Ti-Mn-Co compound Ti4MnCo5 (P4/mmm), (110)-oriented surface, slab thickness = 6.2 Å
functional: DFT (PBEsol)
near-Fermi-level density of states (DOS, window half-width ≈ 0.2 eV): 0.730 states/eV per atom
spin polarization ratio near the Fermi energy: -0.99 %
largest single-site spin moment (m_max): 3.370 μ_B

Sc-Pt compound Sc3Pt2 (P-3m1), (10-10)-oriented surface, slab thickness = 15.7 Å
functional: HSE06 hybrid DFT
near-Fermi-level density of states (DOS, window half-width ≈ 0.2 eV): 0.563 states/eV per atom

Ti-V-W compound Ti2V4W3 (P-3m1), (10-10)-oriented surface, slab thickness = 11.3 Å
functional: r2SCAN+D3(BJ)
near-Fermi-level density of states (DOS, window half-width ≈ 0.2 eV): 1.428 states/eV per atom

SnGe3 (R-3)
functional: r2SCAN meta-GGA
near-Fermi-level density of states (DOS, window half-width ≈ 0.2 eV): 0.197 states/eV per atom

Sc4RhPt2Zn (R-3m), (10-10) surface, 6.6 Å film
functional: DFT-LDA
near-Fermi-level density of states (DOS, window half-width ≈ 0.2 eV): 0.785 states/eV per atom

Co-Al compound CoAl5 (P-3m1), (11-20)-oriented surface, slab thickness = 8.4 Å
functional: r2SCAN meta-GGA
remark: doubtful
near-Fermi-level density of states (DOS, window half-width ≈ 0.2 eV): 0.468 states/eV per atom

titanium zinc germanide Ti2ZnGe3 (Amm2), (010)-oriented surface, slab thickness = 9.1 Å
functional: r2SCAN+D3(BJ)
near-Fermi-level density of states (DOS, window half-width ≈ 0.2 eV): 0.712 states/eV per atom

Co-Ni-Cu compound Co4Ni8Cu (C2/m), (100)-oriented surface, slab thickness = 11.6 Å
functional: r2SCAN+rVV10
near-Fermi-level density of states (DOS, window half-width ≈ 0.2 eV): 0.962 states/eV per atom
spin polarization ratio near the Fermi energy: -69.38 %
largest single-site spin moment (m_max): 2.142 μ_B

Sc-Pd-Ga compound ScPd6Ga2 (C2/m), (010)-oriented surface, slab thickness = 4.5 Å
functional: r2SCAN+SOC
near-Fermi-level density of states (DOS, window half-width ≈ 0.2 eV): 0.307 states/eV per atom

Rh-Cu compound RhCu5 (Cmmm)
functional: r2SCAN meta-GGA
near-Fermi-level density of states (DOS, window half-width ≈ 0.2 eV): 0.460 states/eV per atom

Sc-Hf-Cu compound Sc3HfCu2 (P4/mmm), (110)-oriented surface, slab thickness = 6.8 Å
functional: HSE06 hybrid DFT
near-Fermi-level density of states (DOS, window half-width ≈ 0.2 eV): 0.882 states/eV per atom

hafnium nitride Hf3N (P6_322)
functional: r2SCAN meta-GGA
near-Fermi-level density of states (DOS, window half-width ≈ 0.2 eV): 0.321 states/eV per atom

RhPd4Ni4 (I4/mmm), (110) surface, 11.2 Å film
functional: r2SCAN+rVV10
near-Fermi-level density of states (DOS, window half-width ≈ 0.2 eV): 1.003 states/eV per atom
largest single-site spin moment (m_max): 1.084 μ_B

Ir-Au-Sn compound IrAuSn4, slab cut parallel to the (101) plane, roughly 11 Å in thickness, a {111} face of the cubic parent, outermost tin substituted with indium
functional: r2SCAN meta-GGA
near-Fermi-level density of states (DOS, window half-width ≈ 0.2 eV): 0.472 states/eV per atom

hafnium tantalum germanide Hf2TaGe6 (C222), (001)-oriented surface, slab thickness = 20.7 Å
functional: r2SCAN+SOC
near-Fermi-level density of states (DOS, window half-width ≈ 0.2 eV): 0.369 states/eV per atom

SrCuGe (P-6m2), (11-20) surface, 10.4 Å film
functional: r2SCAN+D3(BJ)+SOC
near-Fermi-level density of states (DOS, window half-width ≈ 0.2 eV): 0.647 states/eV per atom

Hf-Pd-In compound HfPd4In3 (I4/mmm), (100)-oriented surface, slab thickness = 9.3 Å
functional: DFT (PBEsol)
near-Fermi-level density of states (DOS, window half-width ≈ 0.2 eV): 0.458 states/eV per atom

iron arsenide FeAs4 (C2/m), (001)-oriented surface, slab thickness = 4.6 Å
functional: DFT (PBEsol)
near-Fermi-level density of states (DOS, window half-width ≈ 0.2 eV): 0.566 states/eV per atom
spin polarization ratio near the Fermi energy: -46.47 %
largest single-site spin moment (m_max): 0.917 μ_B

Hf-Ta-Mo compound HfTa5Mo4 (P4/mmm), (110)-oriented surface, slab thickness = 4.5 Å
functional: DFT (PBEsol)
remark: doubtful
near-Fermi-level density of states (DOS, window half-width ≈ 0.2 eV): 1.107 states/eV per atom

UPt3 (P63/mmc)
functional: DFT-LDA
near-Fermi-level density of states (DOS, window half-width ≈ 0.2 eV): 1.883 states/eV per atom
spin polarization ratio near the Fermi energy: 66.38 %
largest single-site spin moment (m_max): 1.042 μ_B
experiment: ordered moment 0.02 μB (MgCd3 type, for U, approximate value, neutron diffraction)

TiNbGe2Si2 (C2), (100)-oriented surface, slab thickness = 8.5 Å
functional: DFT (PBEsol)
near-Fermi-level density of states (DOS, window half-width ≈ 0.2 eV): 0.583 states/eV per atom

Ti-Zn compound TiZn (P4/mmm), (101)-oriented surface, slab thickness = 18.0 Å
functional: LDA (VWN)
near-Fermi-level density of states (DOS, window half-width ≈ 0.2 eV): 1.228 states/eV per atom

Zr4GaSnC2 (P-6m2)
functional: r2SCAN meta-GGA
near-Fermi-level density of states (DOS, window half-width ≈ 0.2 eV): 0.292 states/eV per atom

V-Mn-Co compound V3Mn2Co (P4/mmm), (110)-oriented surface, slab thickness = 8.1 Å
functional: optPBE-vdW
near-Fermi-level density of states (DOS, window half-width ≈ 0.2 eV): 0.943 states/eV per atom
spin polarization ratio near the Fermi energy: 11.64 %
largest single-site spin moment (m_max): 0.735 μ_B